Computed values

formula	symmetry	theory	volume [Å³/atom]
Li2Pb2O5	#11	GGA-PBE	14